Computed values

Within HISS, interstitial hydrogen near the interface between amorphous HfO2 and the underlying amorphous In2O3 (3.2 Å into the amorphous In2O3 from interface 1, bonded to 1 O at charge +1, bonded to 1 In at charge -1) (remark: one site in one model; one charge is only metastable; includes a wider rearrangement of the stack; the same calculation in HSE06 missed its lab check) is found to have a trap energy E_T − E_V for the +1/0 transition, with respect to the a-In2O3 valence band of 7.38 eV.